DFT results

[PBEsol] InGaTe₂ (space group I4cm, No. 108): energy relative to the I222 structure = -46.63 meV/atom